crystal & symmetry & case & method & remark & surface energy [J/m2] \\
\hline
(110)-oriented Rh$_2$YSi surface & Fm-3m, No. 225 & - & r2SCAN & - & 0.8 \\
(114)-oriented Y$_2$LaGe$_4$ surface & Immm, No. 71 & - & r2SCAN & - & 0.9 \\
(010)-oriented SrZnVP$_2$O$_8$ surface & P-1, No. 2 & - & r2SCAN+U & - & 0.8 \\
(110)-oriented GeSeS surface & I2$_1$2$_1$2$_1$, No. 24 & - & r2SCAN & - & 0.4 \\
(02-1)-oriented PdNi$_7$Ge$_8$ surface & P-1, No. 2 & no spin & r2SCAN & - & 1.4 \\
Rh7Ir2 & P-31m & (0001) surface & r2SCAN+rVV10 & - & 2.7 \\
(211)-oriented beta-Mn-type Al$_2$W$_3$C surface & - & - & r2SCAN & - & 2.3 \\
Ti4CO & I-4m2 & (101) surface & r2SCAN & - & 2.2 \\
(001)-oriented stannite SnMgCu$_2$S$_4$ surface & - & - & r2SCAN+rVV10 & - & 0.5 \\
(010)-oriented CrScC$_2$ surface & Pmmn, No. 59 & - & r2SCAN & - & 2.6 \\
(311)-oriented UMg$_2$BaN$_4$ surface & Fmm2, No. 42 & - & r2SCAN & may be polar & 0.7 \\
(0001)-oriented 1T-GeS$_2$ surface & - & - & r2SCAN+rVV10 & - & 0.1 \\